crystal; symmetry; system; theory; result
rhombohedral KAg₂PCl₆; R3, rhombohedral; biaxially strained by +3% in the (0001) plane, cell otherwise fixed; HSE; "theoretical smallest direct gap 3.891 eV; energy relative to the unstrained cell 1.263 meV/atom; mean in-plane stress, positive in tension 0.312 GPa"
rhombohedral Pb₂Zn₃S₅; R3m, rhombohedral; pressurized to 3 GPa; optB88-vdW; theoretical smallest direct gap 0.979 eV
rhombohedral ordered In₀.₇₅Ga₀.₂₅Te₀.₅Se₀.₅; R3m, rhombohedral; ε_biax = -1.2% in the (0001) plane; r2SCAN+D3(BJ); theoretical smallest direct gap 0.420 eV
orthorhombic CFN; Pmmn, orthorhombic; -; HSE06+D3; "theoretical smallest direct gap 7.301 eV; hole mass (harmonic mean over directions) 2.562 m_e"
monoclinic scandium tantalate; P2₁, monoclinic; [100]–[010] shear strain: +4.5%; rev-vdW-DF2; theoretical smallest direct gap 3.218 eV
La3LuSc2O9; P3m1; -3% biaxial strain in the (0001) plane; B3PW91; theoretical smallest direct gap 4.931 eV
trigonal CsHgAlCl₆; P312, trigonal; -; r²SCAN; theoretical smallest direct gap 3.323 eV
monoclinic LiAlSiGeO₆; P2, monoclinic; ε_biax = +0.5% in the (010) plane; PBE0; theoretical smallest direct gap 7.190 eV
tetragonal Ca₃HfTiO₇; I4mm, tetragonal; -; HSE; theoretical smallest direct gap 3.670 eV
Ba2ZrS2Te2; I4/mmm; +1.5% uniaxial strain along [001]; HSE; "theoretical smallest direct gap 0.631 eV; energy relative to the unstrained cell 1.248 meV/atom; uniaxial stress, positive in tension 0.957 GPa"
rhombohedral Zn₅HgSSe₅; R3, rhombohedral; with the lattice vectors of Cd₅HgSSe₅; HSE; theoretical smallest direct gap 1.228 eV
monoclinic Sr₂BiSbO₄BrCl; Pm, monoclinic; pressurized to 2 GPa; HSE; theoretical smallest direct gap 4.808 eV